DFT results

At the r²SCAN level, orthorhombic strontium palladium phosphide (Sr2Pd8P) [Amm2, orthorhombic] shows a CIELAB lightness of 81, an a* value of -2, a CIELAB yellow-blue coordinate b* of 2 and a C* value in CIELAB color space of 3.

At the r²SCAN level, tetragonal CN4Sc5 [I4/m, tetragonal] shows a CIELAB lightness of 60, an a* value of 2, a CIELAB yellow-blue coordinate b* of 4 and a C* value in CIELAB color space of 5.

At the r²SCAN level, monoclinic hafnium zirconium niobium nitride (Hf3Zr2NbN6) [C2/m, monoclinic] shows a CIELAB lightness of 92, an a* value of -1, a CIELAB yellow-blue coordinate b* of 7 and a C* value in CIELAB color space of 7.

At the r²SCAN level, tetragonal Hf-Pt-Cu compound Hf3Pt12Cu [P4/mmm, tetragonal] shows a CIELAB lightness of 81, an a* value of 1, a CIELAB yellow-blue coordinate b* of 1 and a C* value in CIELAB color space of 1.

According to r²SCAN, Ba2Ir2Ge2B [C2/m] has a CIELAB lightness of 66, an a* value of 4, a CIELAB yellow-blue coordinate b* of -4 and a C* value in CIELAB color space of 6.

At the r²SCAN level, tetragonal Hf-Ni-Ga compound HfNiGa2 [I4mm, tetragonal] shows a CIELAB lightness of 77, an a* value of 0.00, a CIELAB yellow-blue coordinate b* of 0.00 and a C* value in CIELAB color space of 1.

According to r²SCAN+rVV10, La4Sb2O [I4/mmm] has a CIELAB lightness of 65, an a* value of -1, a CIELAB yellow-blue coordinate b* of 7 and a C* value in CIELAB color space of 7.

According to r²SCAN, tetragonal Hf-Zr-Zn compound HfZrZn2 [P4/mmm, tetragonal] has a CIELAB lightness of 80, an a* value of -2, a CIELAB yellow-blue coordinate b* of 2 and a C* value in CIELAB color space of 3.

According to r²SCAN, orthorhombic Ba-Pd-Ga compound Ba4Pd3Ga [Pmm2, orthorhombic] has a CIELAB lightness of 72, an a* value of 1, a CIELAB yellow-blue coordinate b* of 1 and a C* value in CIELAB color space of 2.

At the r²SCAN level, Y2Ag6Al [P-3m1] shows a CIELAB lightness of 90, an a* value of -4, a CIELAB yellow-blue coordinate b* of 13 and a C* value in CIELAB color space of 13.

At the r²SCAN level, Y2Ni3RhSi4 [P-4m2] shows a CIELAB lightness of 75, an a* value of 1, a CIELAB yellow-blue coordinate b* of 4 and a C* value in CIELAB color space of 4.

According to r²SCAN, tetragonal Sr-Pt-Zn-In compound Sr2Pt4Zn3In [P-4m2, tetragonal] has a CIELAB lightness of 83, an a* value of 0.00, a CIELAB yellow-blue coordinate b* of 8 and a C* value in CIELAB color space of 8.